r2SCAN predicts that Ge-doped GaP (F-43m, 7.7×10²⁰ cm⁻³, 3.12% of P sites substituted) (host at its undoped r2SCAN lattice constants, with an ordered array of neutral impurities) (remark: the same calculation in HSE06 missed its lab check) has a spin-orbit correction to the optical mass of the rigid-band host at equal hole concentration of 5 %.

r2SCAN predicts that Ni at the metal/ceramic-type coincidence boundary joining Ir(111) to the Si-terminated (111) face of 3C-SiC (areal solute density 1/0.77 nm⁻², commensurate 4:3 surface cells, θ = 30°, ε(SiC) = 1.9%, 1.9%) (remark: this method missed its lab check; an idealized interface, with no sites tried inside the SiC; the conductor would break within itself first; includes a transfer of charge that parted faces wouldn't have) has a solute-induced change in the work of separation per solute atom in the Rice-Wang model, solute on the SiC side after fracture (negative = embrittling) of 0.40 eV and a ΔW<sub>sep</sub> (solute on the SiC fracture surface) of 0.08 J/m².

r2SCAN gives a free-standing 1.17 nm diameter [100] nanowire of OsAl (Pm-3m) (24 atoms per repeat, as Al12Os12) (remark: not checked against measurements; magnetic here, unlike the bulk, perhaps spuriously) a per-atom excess energy E<sub>exc</sub> vs. bulk (0 K) of 0.833 eV atom⁻¹ and an excess energy per unit nominal surface area at 0 K of 2.90 J/m².

DD-PBE0 on HSE06 geometries predicts that Ta replacing Hf paired with Y replacing Hf in hafnium zirconate (Pc, monoclinic) (polar orthorhombic phase, Hf and Zr in alternate (001) planes, charge +1, spin 1/2, about C1 symmetry, nucleus: Hf with 7 O at 2.03 to 2.22 Å, 2.21 Å from the atom with the most spin) (remark: a lower, rearranged state exists) has a local spin population from Voronoi analysis of -0.017 electrons.

r2SCAN predicts that the recoil ejection of Hf from the surface of amorphous HfO2 with 6.7 OH per nm², then modified (OH replaced by Cl: 1.7 per nm²) (kick along the outward normal to the Hf atom, which has 6 Hf-O and 1 Hf-Cl bonds to the surface and lies 3.57 Å below the highest atom, 1.19 nm² cell at 0 K) (remark: not checked against measurements; a learned potential made the glass) has a neutral Hf removal energy at frozen geometry of 24.89 eV.

transition-state theory on r2SCAN+rVV10 predicts that the reaction Al-O + H2O → Al-OH + H-O of one molecule with one Al-O bond in vitreous LaAlO<sub>3</sub> (attack on Al with 4 O ligands, at one bond of length 1.71 Å selected for a low TS, leaving O attached to 1 Al and 2 La at 128° and 130° relative to the bond) (remark: not checked against measurements; a learned potential made the glass; other bonds change too; may be several orders of magnitude too high; the search is unsure in glasses with a metal; includes the molecule's move from another atom, where it may react more easily; rough, as the saddle's unstable mode wasn't resolved; the attacked bond doesn't fully break; no tunnelling or back reaction) has a log10 rate coefficient (s⁻¹, molecule already at the bond, 25 °C) of 8.2.

r2SCAN gives Au replacing Si in zinc-blende SiGe (an ordered alloy, charge -1, atom: Si with 4 Ge at 2.35 to 2.40 Å, 4.0 Å from the defect) (remark: the ground state's spin is unsure) a net Bader charge on Si in the ground state of 0.40 e and a change in Si Bader charge relative to the perfect crystal of 0.05 e.

rev-vdW-DF2//r2SCAN+rVV10 predicts that the etch step Cl2(g) → Cl (on 1 Ga and 1 N) + Cl (on 1 Ga) (Cl2 breaking its Cl-Cl bond) on pristine GaN(10-10) surface (0.99 nm² supercell) (remark: not checked against measurements) has an overall reaction energy of the same dissociative step from non-interacting reactants to the most stable final state found (which may not be bonded as written) of -2.93 eV.